compound  symmetry  method  result
GdNiB5O10  P21/c  r2SCAN+U  other spins edge below the valence band top 0.17 eV; other spins edge above the conduction band bottom 0.71 eV
La4SnTe2Se  P2/m  r2SCAN+rVV10  plasma frequency 3.26 eV; rms Fermi velocity 5.43 ×10⁵ m/s; resistivity times mean free path 26.2 ×10⁻¹⁶ Ω m²; lowest plasma frequency 3.06 eV; highest plasma frequency 3.54 eV; resistivity times mean free path along best axis 23.5 ×10⁻¹⁶ Ω m²
Cl₃OTi  #4  r2SCAN+rVV10  mean Bader basin volume (Ti) 8.1 Å³; mean Bader basin volume (O) 13.6 Å³; mean Bader basin volume (Cl) 31.4 Å³
Cl₂CrO₂  #4  r2SCAN+rVV10  distance to the next valence band 0.00 eV
Au₂Bi₂CaEu  #156  r2SCAN+rVV10  net moment 1.17 μB per atom
Sr2Ir3AgGa4  P-4m2  DFT (r2SCAN)  mean Bader basin volume (Sr) 17.6 Å³; mean Bader basin volume (Ir) 26.5 Å³; mean Bader basin volume (Ag) 20.0 Å³; mean Bader basin volume (Ga) 15.2 Å³
ordered Ba₀.₁₈₇₅Ca₀.₈₁₂₅  #38  DFT (r2SCAN)  net moment 0.04 μB per atom
Nb4RuIr3  Pmmm  DFT (r2SCAN)  unscreened plasma energy of free electrons 7.18 eV; least unscreened plasma energy over polarisations 6.96 eV; lowest plasmon 12.99 eV; sunlight absorbed by an opaque piece 35 %; daylight through a 10 nm film 12 %; width of hyperbolic range 0.00 eV
zinc ultraphosphate  #14  r2SCAN shifted to the HSE06 gap  refractive index at 589 nm (along b) 1.56; refractive index at 589 nm (nearly perpendicular to the ab plane) 1.58; refractive index at 589 nm (at 8° from a) 1.60
KPuO2  R-3m  r2SCAN+U  mean Bader charge (K) 0.80 e; mean Bader charge (Pu) 2.00 e; mean Bader charge (O) -1.40 e
Au₄Ir₃La₈Rh  #166  DFT (r2SCAN)  states at Fermi level with spin-orbit coupling 0.39 per eV per atom
ordered Sc₃Ga₀.₅Al₀.₅  #123  DFT (r2SCAN)  net moment 0.45 μB per atom
AgCl₆KSn₂  #1  r2SCAN with spin–orbit coupling  valence spin splitting 0.00 meV; valence spin splitting coefficient α 0.12 eV Å; conduction spin splitting 120 meV
SrBiS2F  P4/nmm  r2SCAN+rVV10  distance to the next valence band 0.00 eV
olivine-type CaGeMnO₄  -  hybrid DFT (HSE06)  calculated band gap 3.45 eV
Ge₆Lu₄Os₇  #229  DFT (r2SCAN)  states at the Fermi level per eV per atom of its element (Lu 5d) 0.36; states at the Fermi level per eV per atom of its element (Lu 4f) 0.024; states at the Fermi level per eV per atom of its element (Os 5d) 1.35; states at the Fermi level per eV per atom of its element (Ge 4s) 0.017; states at the Fermi level per eV per atom of its element (Ge 4p) 0.36
antimony(III) sulfide  #166  r2SCAN+rVV10  mean electron mass 0.25 electron masses
Co₃Ir₂  #166  DFT (r2SCAN)  nearest neighbours (Co–Co) 2.45 Å; nearest neighbours (Co–Ir) 2.60 Å
Br₅In₂SnTl  #36  r2SCAN+rVV10  field gradient Vzz (Tl) -10.1 ×10²¹ V/m²; field gradient's asymmetry (Tl) 0.93; field gradient Vzz (Sn) -1.17 ×10²¹ V/m²; field gradient's asymmetry (Sn) 0.77
As₃Ca₂Pd₄  #119  DFT (r2SCAN)  volume 19.7 Å³ per atom
C₃Ga₃Nb₂Ta₄  #15  DFT (r2SCAN)  states at the Fermi level per eV per atom of its element (Ta 5d) 0.61; states at the Fermi level per eV per atom of its element (Nb 4d) 0.78; states at the Fermi level per eV per atom of its element (Ga 4s) 0.006; states at the Fermi level per eV per atom of its element (Ga 4p) 0.13; states at the Fermi level per eV per atom of its element (C 2p) 0.065
DyWB4  Pbam  DFT (r2SCAN)  shear modulus 208 GPa; Young's modulus 481 GPa; Poisson ratio 0.15; density 10.2 g/cm³; hydrostatic bulk modulus 232 GPa; universal anisotropy index 0.04
Ir₃Ni  #65  DFT (r2SCAN)  permittivity at 633 nm (ε1) -23; permittivity at 633 nm (ε2) 32
Se₄SnZn₂  #121  r2SCAN+rVV10  calculated least direct gap with spin-orbit coupling 1.33 eV